{"formula": "V6Fe7", "sg": "R-3m", "case": "(10-11) surface, 11.8 Å film", "xc": "DFT-r2SCAN", "remark": "doubtful", "surface formation energy [J/m^2]": 2.47}
{"formula": "(010)-oriented monoclinic Hg₂Zn₃Se₃Te₂ surface", "sg": "No. 8", "case": "4.2 Å film", "xc": "DFT-HSE06", "surface formation energy [J/m^2]": 0.16}